Calculated properties

| crystal | symmetry | case | theory | remark | VBM depth below vacuum [eV] |
|---|---|---|---|---|---|
| tetragonal Lu2Si3N4O3(100) surface | P-42_1m, no. 113 | 7.6 Å film | r2SCAN meta-GGA | - | 4.63 |
| trigonal HfSn3Se8 | P-3m1, no. 164 | atomically thin sheet, 2 layers | optB88-vdW | - | 6.19 |
| rhombohedral PbSnSSe(11-20) surface | R3m, no. 160 | 6.4 Å film | DFT (PBE) | - | 4.39 |
| BiSbSe2Te | - | sheet | HSE03 | doubtful | 5.81 |